First-principles data

Compound	Space group	System	Functional	Remark	Result
surface reaction SiH<sub>4</sub>* + Br* → SiH<sub>3</sub>* + HBr* on the Si-terminated Mo<sub>3</sub>Si(110) surface	-	-	harmonic transition-state theory on r2SCAN+rVV10//rev-vdW-DF2	the same calculation in rev-vdW-DF2 missed its lab check on barriers	base-10 logarithm of the per-site forward rate constant in s⁻¹ at 200 °C and unit coverages -2.7; base-10 logarithm of the per-site forward rate constant in s⁻¹ at 300 °C and unit coverages 0.0; base-10 logarithm of the per-site forward rate constant in s⁻¹ at 400 °C and unit coverages 2.0; log10(k<sub>rev</sub>/s⁻¹) at 300 °C, per site at unit coverages 8.3
Ru	P6<sub>3</sub>/mmc, hexagonal	H in an interstitial position (H<sub>i</sub>), H absorbed from H<sub>2</sub> gas into its preferred site, coordinated to 6 Ru	RPBE on rescaled r2SCAN geometries	-	energy of solution ΔE<sub>sol</sub> (ZPE not included) 0.40 eV; solution energy including r2SCAN zero-point energy 0.45 eV
V_O in a-In-Ga-O (In:Ga = 1:1)	-	independent structural model 3 with 180 atoms	r2SCAN meta-GGA	a learned potential made the glass; not checked against measurements; the RPA puts such levels lower in energy; corrected for the glass's own relaxation	(+2/0) charge transition level below the conduction band minimum, between the most stable site of each charge state -0.56 eV
transition state of the gas-phase reaction Hf(CH3)2Cp2 + SiH(OSiH3)3 → Hf(Si(OSiH3)3)(CH3)2Cp + CpH	-	singlet path; second reactant: a molecular model of a hydride; surface modeled: silica	ωB97X-D3(BJ)	-	distance between the H and C atoms of the bond being made 1.17 Å; Mayer bond order (MBO) of the H–C bond being formed 0.73